At the r2SCAN+rVV10 level, an isolated Rh atom on suspended defect-free graphene, strained 2% biaxially in tension (at the top of the penetration barrier) shows a vertical distance from the sheet midplane of 0.14 Å, a net Bader charge of Rh of 0.48 e, a Hirshfeld magnetic moment of Rh of 0.09 Bohr magnetons, a total spin magnetic moment of 1 Bohr magnetons, a d_min(Rh–C) of 1.78 Å and an E_def of the sheet of 12.57 eV.
According to HSE06, V_O defect in the interface region of a-SiO₂ on a-InGaZnO₄ (at a depth of 0.1 Å in amorphous SiO₂ from interface 2, with 2 In and 1 Si nearest neighbors) (remark: one site in one model; a nearby site is lower; a lower state of another sort isn't counted; this method missed its lab check; includes rebonding) has a mass-weighted structural difference between the equilibrium geometries in charge states +2 and 0 of 21.3 amu^½ Å.
According to r2SCAN, the fluorine–silicon complex (F(O)–Si(Hf)) in HfZrO₄ (space group Pc) (polar orthorhombic polymorph, (001) planes occupied alternately by hafnium and zirconium, defect of net charge -1 at the oxygen position 2.13 to 2.25 Å from 2 Hf and 2.13 to 2.26 Å from 2 Zr) (remark: such values missed their lab check) has an initial-state ΔBE(O 1s) vs. defect-free crystal (single atom at r = 2.0 Å from defect center) of 0.23 eV, an initial-state ΔBE(O 1s) vs. defect-free crystal (single atom at r = 2.3 Å from defect center) of -0.50 eV, an initial-state ΔBE(O 1s) vs. defect-free crystal (single atom at r = 2.8 Å from defect center) of -0.71 eV, an average change in oxygen 1s binding energy from its perfect-crystal value for 2 atoms 2.9 Å from the defect center (initial-state approximation) of 0.12 eV, an initial-state ΔBE(O 1s) vs. defect-free crystal (single atom at r = 3.0 Å from defect center) of -0.21 eV and an oxygen 1s initial-state core-level shift (CLS) in binding energy with respect to the pristine crystal, for the one atom with the lower value among 2 inequivalent types 3.1 Å from the center of the defect of -0.70 eV.
According to LDA on r2SCAN geometries, the (111) coherent twin boundary in InP (space group F-43m) (rotation twin, stretched equally by 2% along both in-plane directions) has a change in electron potential energy across the fault in the direction of the cation face of 0.018 eV.